DFT results

crystal & case & theory & remark & infrared intensity per cell for polarization perpendicular to the surface [km/mol] \\
\hline
alpha-cristobalite SiO2 (101) surface carrying 4.9 × 10¹⁴ single silanols/cm² & band of the Si-O stretch of OH bonded to Si (mixed with the bend of OH bonded to Si; motion of the slab's own bonds; the lower in wavenumber of 2 such; 2 modes per cell) at the reacting site after the step O-Ru(C5H5)* + H2O + H2O → O-Ru(OH)* + CpH + H2O (earlier: RuCp2 binds at O-H and loses Cp as CpH), cell area 1.6 nm² & DFT-PBEsol & not checked against measurements; the product may have lower forms & 97 \\